Calculated properties

Compound & Case & Functional & Remark & Result \\
\hline
bare W(110) slab & C atom (bonded to 3 H and Al) of intact adsorbed AlMe2(OiPr), at a coverage of 0.88/nm² & r²SCAN+rVV10 & at best metastable, as a reacted form is lower & shortest C–H bond length 1.09 Å; maximum bond distance r$_{max}$(C–H) 1.10 Å; d(C–Al) 1.96 Å; height above the topmost non-hydrogen atom of the adsorbate-free surface 3.9 Å \\
α-cristobalite SiO2(101) with 4.9 single silanols per nm² & C atom (in C6H17N3Zr; bonded to 3 H and N; one of 5 alike) of the adsorbed product of the step O-Zr(NMe2)3* + H → O-Zr(NMe2)2(NMeCH2)* + H2 (earlier: Zr(NMe2)4 binds at O-H and loses NMe2 as HNMe2), coverage 0.61 per nm² & r²SCAN+rVV10 & the product may have lower forms & shortest C–H bond length 1.09 Å; maximum bond distance r$_{max}$(C–H) 1.10 Å; d(C–N) 1.46 Å; height above the topmost non-hydrogen atom of the adsorbate-free surface 1.9 Å \\
hydroxylated wurtzite ZnO(0001), with 5.6 bridging OH per nm² & C atom (in C4H10Al; bonded to 3 H and C; 1.5 Å above the adsorbate-free surface's top heavy atom) of reacted AlEt3 (split into C4H10Al (on O) and C2H5 (on Zn)), coverage 0.92 per nm² & r²SCAN+rVV10 & the slab has an unscreened polarization field; other products may be lower & shortest C–H bond length 1.09 Å; maximum bond distance r$_{max}$(C–H) 1.10 Å; d(C–C) 1.54 Å \\
clean (101)-oriented anatase-type TiO$_{2}$ surface & C atom (bonded to 3 H and In; one of 3 alike) of intact adsorbed InMe3, at a coverage of 0.86/nm² & r²SCAN+rVV10 & - & shortest C–H bond length 1.09 Å; maximum bond distance r$_{max}$(C–H) 1.10 Å; d(C–In) 2.19 Å; height above the topmost non-hydrogen atom of the adsorbate-free surface 1.9 Å \\
bare Co(0001) slab & C atom (in C2H6N; bonded to 3 H and N; one of 2 alike) of the adsorbed product of the step Ti(NMe2)4 → Ti(NMe2)3* + NMe2*, at a coverage of 1.19/nm² & r²SCAN+rVV10 & the product may have lower forms & shortest C–H bond length 1.09 Å; maximum bond distance r$_{max}$(C–H) 1.10 Å; d(C–N) 1.46 Å; height above the topmost non-hydrogen atom of the adsorbate-free surface 2.7 Å \\
hydroxyl-covered monoclinic ZrO$_{2}$($\bar{1}$11) with a bridging OH density of 4.5 × 10¹⁴ cm⁻² & C atom (bonded to 2 H, C and Al; C-C 1.53 Å, C-Al 2.01 Å) of intact adsorbed AlEt3, at a coverage of 0.75/nm² & r²SCAN+rVV10 & a bond of the surface opens & shortest C–H bond length 1.10 Å; maximum bond distance r$_{max}$(C–H) 1.11 Å; height above the topmost non-hydrogen atom of the adsorbate-free surface 1.3 Å \\
clean C54 TiSi$_{2}$(001) surface & C atom (bonded to 3 H and B, and to Ti of the surface; one of 2 alike) of intact adsorbed BMe3, at a coverage of 0.64/nm² & r²SCAN+rVV10 & the thin slab distorts; the surface is metastable, as it has a lower form; a bond of the surface opens & shortest C–H bond length 1.10 Å; maximum bond distance r$_{max}$(C–H) 1.12 Å; d(C–B) 1.63 Å; C–Ti bond length to the surface 2.68 Å; height above the topmost non-hydrogen atom of the adsorbate-free surface 2.4 Å \\
hydroxylated α-Al2O3(0001), with 15.3 bridging OH per nm² & C atom (bonded to 3 H and O; one of 3 alike) of intact adsorbed Al(OMe)3, coverage 0.73 per nm² & r²SCAN+rVV10 & - & shortest C–H bond length 1.09 Å; maximum bond distance r$_{max}$(C–H) 1.10 Å; d(C–O) 1.41 Å; height above the topmost non-hydrogen atom of the adsorbate-free surface 3.5 Å \\